Computed values

[DFT (PBE)] Ni2B (space group I4/mcm): net magnetization = 0.00 μB per atom
[r2SCAN+rVV10] Zn3Rb2O4 (space group Ibam, no. 72): net magnetization = 0.00 μB per atom
[r2SCAN meta-GGA] Ir3Sr2Ge (space group R-3m, no. 166): net magnetization = 0.00 μB per atom
[r2SCAN meta-GGA] RhAg3Cl6 (space group R-3, no. 148): net magnetization = 0.00 μB per atom